Computed values

We ran r²SCAN+U on Li3VO4 (P-43m) and found that its fully quasiharmonic direction-averaged coefficient of linear thermal expansion at 300 K (r²SCAN+U) is 15.0 ppm/°C and its proportion of the positive part of the thermal expansion coefficient α at 300 K cancelled by phonons with Grüneisen parameter γ < 0, from r2SCAN with a Hubbard U correction is 2 %.